First-principles data

Co(CO)4 adsorbed on Si-terminated CoSi2(111) precovered with 8.1 H per nm², 1.12 nm² cell | rev-vdW-DF2 (remark: the layer has a lower arrangement that the search missed) | shortest adsorbate-to-substrate Co–Si bond distance 2.54 Å | nearest-neighbor distance from adsorbate Co to surface Co 2.67 Å | shortest adsorbate-to-substrate C–Co bond distance 1.82 Å | shortest adsorbate-to-substrate C–Si bond distance 2.11 Å | shortest adsorbate-to-substrate O–Si bond distance 1.85 Å | length of the longest Co-C bond within the adsorbed species 1.84 Å
Co(Me-amd)2 adsorbed on Co/Si-terminated CoSi(100) precovered with 2.6 Me-amd per nm², 1.56 nm² cell, Me-amd: N,N'-dimethylacetamidinate | rev-vdW-DF2 (remark: the surface itself rearranges; the layer rearranges into a higher form than its reference, and a lower one may exist) | shortest adsorbate-to-substrate Co–Si bond distance 2.21 Å | nearest-neighbor distance from adsorbate Co to surface Co 2.44 Å | shortest adsorbate-to-substrate N–Co bond distance 1.97 Å | shortest adsorbate-to-substrate N–Si bond distance 1.91 Å | length of the longest Co-N bond within the adsorbed species 2.16 Å | length of the longest C-N bond within the adsorbed species 1.46 Å